Calculated properties

β-Si3N4(0001) with 6.0 F and 6.0 NH per nm², etch step (*N)2(*NH)SiF + HF(g) + H2O(g) → (*N)2SiF2···*NH2 + H2O(g) (HF adding across the Si-N back bond (to *NH), with H2O as the proton's relay), 1.50 nm² cell
functional: r2SCAN+rVV10
zero-point contribution to the activation barrier measured from the adsorbed reactant: 0.01 eV
zero-point correction to the barrier measured from the separated reactants: 0.18 eV
ZPE correction to the coadsorption energy of both molecules before reaction: 0.17 eV
ΔZPE of reaction (isolated reactants to isolated products): 0.16 eV

otherwise H-covered Ge0.875Sn0.125(001)-2×1, strained to the lattice of Ge (−1.9%), reaction Cl* + H* → HCl(g) (recombinative desorption) at neighbouring atoms of two dimers in one row (Ge-Cl and Ge-H), 2.56 nm² cell
functional: r2SCAN+rVV10
remark: one random arrangement of the alloy; the saddle may be that of another motion
zero-point correction to the activation barrier: -0.04 eV

bare a-InGaZnO₄, etch step CHF3(g) → CHF2 (on 1 O) + F (on 1 Ga) (CHF3 breaking its C-F bond), 1.16 nm² surface cell
functional: r2SCAN+rVV10
remark: one patch of a glass that a learned potential made
zero-point energy contribution to the activation energy from the adsorbed state: -0.06 eV
ΔZPE‡ (separated reactants → TS): -0.05 eV
zero-point vibrational energy correction to the adsorption energy before reaction: 0.02 eV
change in zero-point energy from the separated reactants to the product: 0.01 eV

Nb(110) at a terrace loading of 0.8 Cl/nm², etch step *Nb + *Cl → NbCl(g) (the Nb is an adatom, and takes Cl from the terrace), 1.23 nm² surface cell
functional: r2SCAN+rVV10
remark: the saddle may be that of another motion
zero-point correction to the activation barrier: -0.01 eV

otherwise H-covered Si0.75Ge0.25(001)-2×1, reaction SiH2Cl2(g) → SiH2Cl* + Cl* (dissociative adsorption) at the two atoms of one dimer (bare Si and bare Si), 2.41 nm² cell
functional: r2SCAN+rVV10
remark: one random arrangement of the alloy
ZPE contribution to the surface reaction barrier Ea, referenced to the adsorbed reactant: -0.01 eV
difference in zero-point energy between the transition state and the separated reactants: 0.00 eV
ΔE_ZPE of adsorption, prior to reaction: 0.01 eV
zero-point correction to ΔE_rxn, from the separated reactants to the product: 0.02 eV

otherwise H-saturated Si(001)(2×1) containing rebonded SB steps, reaction Sb(CH3)3(g) → Sb(CH3)2* + CH3* (dissociative adsorption) at two neighbouring rebonded atoms at a step's foot (bare Si and bare Si), 4.73 nm² surface cell
functional: r2SCAN+rVV10
ZPE contribution to the surface reaction barrier Ea, referenced to the adsorbed reactant: -0.06 eV
difference in zero-point energy between the transition state and the separated reactants: -0.01 eV
ΔE_ZPE of adsorption, prior to reaction: 0.05 eV
zero-point correction to ΔE_rxn, from the separated reactants to the product: 0.06 eV

Si(001)-(2×1):H with a single C atom directly beneath the reaction site, reaction Ge2H6(g) + H* → GeH3* + GeH4(g) (exchange with a surface group; the molecule's Ge atom gives one of its own H atoms to the leaving group, and takes the surface's) at a surface Si atom, 2.36 nm² surface cell
functional: r2SCAN+rVV10
ZPE contribution to the surface reaction barrier Ea, referenced to the adsorbed reactant: -0.09 eV
difference in zero-point energy between the transition state and the separated reactants: -0.07 eV
ΔE_ZPE of adsorption, prior to reaction: 0.03 eV
ΔZPE of reaction (separated reactants → separated products): -0.02 eV

fivefold-coordinated site on the α-AlF₃ (011̄2) surface, ligand transfer F* + Si(CH3)4 → CH3* + SiF(CH3)3, which hands CH3 to a top Al atom (originally bonded to 5 F), 1.92 nm² surface cell
functional: r2SCAN+rVV10
zero-point energy contribution to the activation energy from the adsorbed state: -0.04 eV
ΔZPE‡ (separated reactants → TS): 0.00 eV
zero-point vibrational energy correction to the adsorption energy before reaction: 0.03 eV
ΔZPE of reaction (separated reactants → separated products): -0.02 eV

α-cristobalite SiO₂(101) with 4.9 single Si-OH groups per nm², reaction O-H* + SiH(NMe2)3 → O-SiH(NMe2)2* + HNMe2 (first ligand exchange), 1.63 nm² surface cell
functional: r2SCAN+rVV10
ZPE contribution to the surface reaction barrier Ea, referenced to the adsorbed reactant: 0.09 eV
difference in zero-point energy between the transition state and the separated reactants: 0.09 eV
ΔE_ZPE of adsorption, prior to reaction: 0.00 eV
ΔZPE of reaction (separated reactants → separated products): 0.00 eV

Cu(100) at a terrace loading of 3.9 F/nm², etch step *CuF + *F → CuF2(g) (the Cu is an adatom, and takes F from the terrace), 1.01 nm² surface cell
functional: r2SCAN+rVV10
zero-point correction to the activation barrier: -0.01 eV

H-covered In0.5Ga0.5P(001)-2×2, reaction InCH3(g) + H* → InH(CH3)* (insertion in a surface bond) at a surface P atom, one H on each dimer, 1.28 nm² cell
functional: r2SCAN+rVV10
remark: one random arrangement of the alloy
ZPE contribution to the surface reaction barrier Ea, referenced to the adsorbed reactant: -0.08 eV
difference in zero-point energy between the transition state and the separated reactants: -0.04 eV
ΔE_ZPE of adsorption, prior to reaction: 0.04 eV
zero-point correction to ΔE_rxn, from the separated reactants to the product: 0.02 eV

Ir(111) at a terrace loading of 3.9 Cl/nm², etch step *IrCl3 + *Cl → IrCl4(g) (the Ir is an adatom, and takes Cl from the terrace), 1.02 nm² surface cell
functional: r2SCAN+rVV10
zero-point correction to the activation barrier: 0.00 eV

clean Ge(001)-2x1, reaction BH3(g) → BH2* + H* (dissociative adsorption) at the two atoms of one dimer (bare Ge and bare Ge), 2.56 nm² surface cell
functional: r2SCAN+rVV10
ZPE contribution to the surface reaction barrier Ea, referenced to the adsorbed reactant: -0.05 eV
difference in zero-point energy between the transition state and the separated reactants: 0.04 eV
ΔE_ZPE of adsorption, prior to reaction: 0.09 eV

bare Rh(111), etch step NF3(g) → 2 F (each on 2 Rh) + F (on 3 Rh) + N (on 3 Rh) (NF3 breaking its N-F bond), 0.99 nm² cell
functional: r2SCAN+rVV10
remark: r2SCAN+rVV10's magnetism here may be an artefact
zero-point energy contribution to the activation energy from the adsorbed state: -0.03 eV
ΔZPE‡ (separated reactants → TS): -0.03 eV
zero-point vibrational energy correction to the adsorption energy before reaction: -0.01 eV
change in zero-point energy from the separated reactants to the product: -0.06 eV

hydroxylated monoclinic HfO2(001), with 7.6 bridging OH per nm², reaction O-H* + Ti(OiPr)4 → O-Ti(OiPr)3* + iPrOH (first ligand exchange), 1.06 nm² cell
functional: r2SCAN+rVV10
remark: crowded by its periodic images
ZPE contribution to the surface reaction barrier Ea, referenced to the adsorbed reactant: -0.12 eV
difference in zero-point energy between the transition state and the separated reactants: -0.11 eV

(100) HfF₄ surface, ligand transfer F* + SiHCl(CH3)2 → Cl* + SiHF(CH3)2, which hands Cl to a top Hf atom (originally bonded to 6 F), 1.52 nm² surface cell
functional: r2SCAN+rVV10
zero-point energy contribution to the activation energy from the adsorbed state: -0.01 eV
ΔZPE‡ (separated reactants → TS): 0.03 eV
zero-point vibrational energy correction to the adsorption energy before reaction: 0.04 eV
ΔZPE of reaction (separated reactants → separated products): 0.00 eV

(2×2) reconstruction of clean InP(111)A, reaction Zn(C2H5)2(g) → ZnC2H5* + C2H5* (dissociative adsorption; ZnC2H5 goes to the P atom and C2H5 to the In atom) at two bonded surface atoms (bare In and bare P), 1.80 nm² surface cell
functional: r2SCAN+rVV10
ZPE contribution to the surface reaction barrier Ea, referenced to the adsorbed reactant: -0.01 eV
difference in zero-point energy between the transition state and the separated reactants: -0.02 eV
ΔE_ZPE of adsorption, prior to reaction: -0.01 eV
zero-point correction to ΔE_rxn, from the separated reactants to the product: 0.02 eV

otherwise clean Si(001)-2×1, with its top three layers of Ge, reaction Cl* + H* → HCl(g) (recombinative desorption) at neighbouring atoms of two dimers in one row (Ge-Cl and Ge-H), 2.36 nm² surface cell
functional: r2SCAN+rVV10
zero-point correction to the activation barrier: -0.05 eV

InN(0001) surface with hydrogen adatoms, reaction SiH4(g) + H* → SiH3* + H2(g) (exchange with a surface group; the molecule's Si atom gives one of its own H atoms to the leaving group, and takes the surface's) at a surface In atom, three-quarters of the surface atoms H-terminated, A = 1.30 nm² per cell
functional: r2SCAN+rVV10
remark: the saddle covers only part of the step
ZPE contribution to the surface reaction barrier Ea, referenced to the adsorbed reactant: -0.06 eV
difference in zero-point energy between the transition state and the separated reactants: -0.04 eV

bare GaAs(110) surface, reaction AsH3(g) → AsH2* + H* (dissociative adsorption; AsH2 goes to the Ga atom and H to the As atom) at two bonded surface atoms (bare Ga and bare As), 1.35 nm² surface cell
functional: r2SCAN+rVV10
ZPE contribution to the surface reaction barrier Ea, referenced to the adsorbed reactant: -0.10 eV
difference in zero-point energy between the transition state and the separated reactants: -0.04 eV
ΔE_ZPE of adsorption, prior to reaction: 0.06 eV
zero-point correction to ΔE_rxn, from the separated reactants to the product: 0.04 eV

otherwise H-passivated Ge(001)-2×1 surface, reaction Cl* + H* → HCl(g) (recombinative desorption) at the two atoms of one dimer (Ge-Cl and Sn-H), 2.56 nm² surface cell
functional: r2SCAN+rVV10
zero-point correction to the activation barrier: -0.08 eV
ZPE(separated products) − ZPE(initial state): -0.03 eV

(010) YF₃ surface, ligand transfer F* + BCl3 → Cl* + BFCl2, which hands Cl to a top Y atom (originally bonded to 8 F), 1.66 nm² surface cell
functional: r2SCAN+rVV10
remark: the saddle may be that of another motion
zero-point energy contribution to the activation energy from the adsorbed state: -0.01 eV
ΔZPE‡ (separated reactants → TS): 0.03 eV

bare tetragonal SrTiO3(001), SrO-ended, etch step CF3I(g) → CF3 (on 1 O and 2 Sr) + I (on 2 Sr) (CF3I breaking its C-I bond), 1.21 nm² cell
functional: r2SCAN+rVV10
zero-point energy contribution to the activation energy from the adsorbed state: -0.04 eV
ΔZPE‡ (separated reactants → TS): -0.04 eV
zero-point vibrational energy correction to the adsorption energy before reaction: 0 eV
change in zero-point energy from the separated reactants to the product: 0.06 eV

biaxially strained (−1.5%) clean Si(001)-(2×1), reaction Sn (second layer) + Si (top layer) → Sn (top layer) + Si (second layer) (direct exchange between the top two layers; the two bonded atoms swap places directly, with no adatom or vacancy to help), 2.29 nm² surface cell
functional: r2SCAN+rVV10
remark: a bare dimer is flat rather than buckled in some state; a structure isn't fully relaxed; its electronic state is in doubt
zero-point correction to the activation barrier: -0.04 eV

bare Ru(0001) facet, reaction N2H4 → NHNH2* + H* (dissociative adsorption), 1.01 nm² surface cell
functional: r2SCAN+rVV10
ZPE contribution to the surface reaction barrier Ea, referenced to the adsorbed reactant: -0.27 eV
difference in zero-point energy between the transition state and the separated reactants: -0.19 eV
ΔE_ZPE of adsorption, prior to reaction: 0.08 eV
zero-point correction to ΔE_rxn, from the separated reactants to the product: -0.07 eV

clean Si(001)-(2×1) with one subsurface As atom just below the reaction site, reaction PH3(g) → PH2* + H* (dissociative adsorption) at the two atoms of one dimer (bare Si and bare Si), 2.36 nm² surface cell
functional: r2SCAN+rVV10
ZPE contribution to the surface reaction barrier Ea, referenced to the adsorbed reactant: -0.10 eV
difference in zero-point energy between the transition state and the separated reactants: 0.00 eV
ΔE_ZPE of adsorption, prior to reaction: 0.10 eV
zero-point correction to ΔE_rxn, from the separated reactants to the product: 0.06 eV

bare Mo(110) facet, reaction Mo(CO)6 → Mo(CO)5* + CO* (dissociative adsorption), 1.12 nm² surface cell
functional: r2SCAN+rVV10
remark: the saddle covers only a later part of the step
zero-point correction to the activation barrier, from the start of the path: -0.01 eV
difference in zero-point energy between the transition state and the separated reactants: -0.11 eV

RuAl(110) with 1.0 fluorine atoms per square nanometre on the terrace, etch step *AlF2 + *F → AlF3(g) (the Al is an adatom, and takes F from the terrace), 1.00 nm² surface cell
functional: r2SCAN+rVV10
remark: r2SCAN+rVV10's magnetism here may be an artefact
zero-point correction to the activation barrier: -0.02 eV
zero-point contribution to ΔE_rxn to the separated products: -0.01 eV

ZnO(101̄0) (wurtzite, P6_3mc, clean surface), etch step CH2F2(g) → CH2F (on 1 O and 1 Zn) + F (on 1 Zn) (CH2F2 breaking its C-F bond), 1.34 nm² surface cell
functional: r2SCAN+rVV10
zero-point contribution to the activation barrier measured from the adsorbed reactant: -0.05 eV
zero-point correction to the barrier measured from the separated reactants: -0.02 eV
ΔZPE_ads (before reaction): 0.04 eV
zero-point vibrational energy (ZPVE) contribution to the reaction energy from isolated reactants to product: -0.01 eV

hydroxylated monoclinic ZrO2(001), with 7.5 bridging OH per nm², reaction O-H* + SiMe3(NMe2) → O-SiMe3* + HNMe2 (first ligand exchange), 1.07 nm² cell
functional: r2SCAN+rVV10
ZPE contribution to the surface reaction barrier Ea, referenced to the adsorbed reactant: 0.02 eV
difference in zero-point energy between the transition state and the separated reactants: 0.03 eV
ΔE_ZPE of adsorption, prior to reaction: 0.01 eV
ΔZPE of reaction (separated reactants → separated products): 0.05 eV

F-terminated α-Al₂O₃(0001) (15.3 F/nm²), ligand transfer F* + SiHCl(CH3)2 → Cl* + SiHF(CH3)2, which hands Cl to a top Al atom (originally bonded to 3 O and 3 F), 1.37 nm² surface cell
functional: r2SCAN+rVV10
zero-point energy contribution to the activation energy from the adsorbed state: -0.02 eV
ΔZPE‡ (separated reactants → TS): -0.02 eV
zero-point vibrational energy correction to the adsorption energy before reaction: 0 eV

uncovered Pd(111) surface, etch step CH3F(g) → CH3 (on 1 Pd) + F (on 3 Pd) (CH3F breaking its C-F bond), 1.05 nm² surface cell
functional: r2SCAN+rVV10
remark: r2SCAN+rVV10's magnetism here may be an artefact
zero-point energy contribution to the activation energy from the adsorbed state: -0.12 eV
ΔZPE‡ (separated reactants → TS): -0.11 eV
zero-point vibrational energy correction to the adsorption energy before reaction: 0.02 eV
change in zero-point energy from the separated reactants to the product: -0.09 eV